Calculated properties

* ErPtIn (P-62m), (11-21) surface: learned potential, on a structure that it relaxed and DFT didn't hydrogen adatom adsorption energy E_ad predicted by an ML potential on its own relaxed structure -0.52 eV, CH3 adsorption energy from relaxation with a machine-learned potential 0.33 eV, MLP-predicted E_ad of H minus that of CH3 on the MLP-relaxed structure -0.85 eV
* Ni2In3 (P-3m1), (11-20) surface: PET-MAD, on a structure that it relaxed and DFT didn't hydrogen adatom adsorption energy E_ad predicted by an ML potential on its own relaxed structure -0.48 eV, CO adsorption energy from relaxation with a machine-learned potential -1.64 eV, MLP-predicted E_ad of H minus that of CO on the MLP-relaxed structure 1.16 eV
* Nb4N5 (I4/m), (001) surface: PET-MAD, on a structure that it relaxed and DFT didn't hydrogen adatom adsorption energy E_ad predicted by an ML potential on its own relaxed structure -0.05 eV
* (111)-oriented tetragonal copper manganese arsenide surface: learned potential, on a structure that it relaxed and DFT didn't hydrogen adatom adsorption energy E_ad predicted by an ML potential on its own relaxed structure -0.42 eV, CH3 adsorption energy from relaxation with a machine-learned potential 0.67 eV, MLP-predicted E_ad of H minus that of CH3 on the MLP-relaxed structure -1.09 eV
* (001)-oriented Pd5PbP surface (P4/mmm, #123): PET-MAD, on a structure that it relaxed and DFT didn't hydrogen adatom adsorption energy E_ad predicted by an ML potential on its own relaxed structure -0.37 eV, sulfur adatom adsorption energy E_ad predicted by an ML potential on its own relaxed structure -0.92 eV, ΔE_ads(H*) − ΔE_ads(S*) (MLFF energies, MLFF-optimised structures) 0.55 eV
* (110)-oriented FeCoAlSi surface (F-43m, #216): PET-MAD, on a structure that it relaxed and DFT didn't hydrogen adatom adsorption energy E_ad predicted by an ML potential on its own relaxed structure -0.72 eV, sulfur adatom adsorption energy E_ad predicted by an ML potential on its own relaxed structure -2.14 eV, ΔE_ads(H*) − ΔE_ads(S*) (MLFF energies, MLFF-optimised structures) 1.42 eV
* (010)-oriented η2-CuAl surface (C2/m, #12): learned potential, on a structure that it relaxed and DFT didn't hydrogen adatom adsorption energy E_ad predicted by an ML potential on its own relaxed structure -0.13 eV, CH3 adsorption energy from relaxation with a machine-learned potential 0.54 eV, MLP-predicted E_ad of H minus that of CH3 on the MLP-relaxed structure -0.68 eV
* (001)-oriented Hf2PdBi2 surface (I4/mmm, #139): PET-MAD, on a structure that it relaxed and DFT didn't hydrogen adatom adsorption energy E_ad predicted by an ML potential on its own relaxed structure 0.48 eV, CO adsorption energy from relaxation with a machine-learned potential -0.18 eV, MLP-predicted E_ad of H minus that of CO on the MLP-relaxed structure 0.66 eV
* (112)-oriented TaGa3 surface (I4/mmm, #139): learned potential, on a structure that it relaxed and DFT didn't hydrogen adatom adsorption energy E_ad predicted by an ML potential on its own relaxed structure -0.37 eV, oxygen adatom adsorption energy E_ad predicted by an ML potential on its own relaxed structure -0.56 eV, ΔE_ads(H*) − ΔE_ads(O*) (MLFF energies, MLFF-optimised structures) 0.20 eV
* (01-11)-oriented ZrCu2As2 surface (P-3m1, #164): learned potential, on a structure that it relaxed and DFT didn't hydrogen adatom adsorption energy E_ad predicted by an ML potential on its own relaxed structure 0.75 eV, CH3 adsorption energy from relaxation with a machine-learned potential 1.18 eV, MLP-predicted E_ad of H minus that of CH3 on the MLP-relaxed structure -0.42 eV
* (100)-oriented LaPtSi3 surface (I4mm, #107): learned potential, on a structure that it relaxed and DFT didn't hydrogen adatom adsorption energy E_ad predicted by an ML potential on its own relaxed structure -0.12 eV, CH3 adsorption energy from relaxation with a machine-learned potential 0.36 eV, MLP-predicted E_ad of H minus that of CH3 on the MLP-relaxed structure -0.48 eV
* (131)-oriented LaNiGe2 surface (Cmcm, #63): learned potential, on a structure that it relaxed and DFT didn't hydrogen adatom adsorption energy E_ad predicted by an ML potential on its own relaxed structure -0.10 eV, CH3 adsorption energy from relaxation with a machine-learned potential 0.53 eV, MLP-predicted E_ad of H minus that of CH3 on the MLP-relaxed structure -0.63 eV
* Nd4Ni2PbSb3 (Pmm2), (001) surface: learned potential, on a structure that it relaxed and DFT didn't hydrogen adatom adsorption energy E_ad predicted by an ML potential on its own relaxed structure -0.26 eV, CH3 adsorption energy from relaxation with a machine-learned potential 0.74 eV, MLP-predicted E_ad of H minus that of CH3 on the MLP-relaxed structure -1.00 eV